Computed values

According to optB88-vdW//rev-vdW-DF2, the (111) surface of NiSi (Pnma) (outer planes as cut: Ni/Si/Ni/Si at depths of 0.0/0.7/1.0/1.1 Å, axes: 5.2 × 3.4 × 5.6 Å) (remark: not checked against measurements) has a work function Φ of 4.91 eV. Experimentally, NiSi (Pnma) has a work function of 4.84 eV.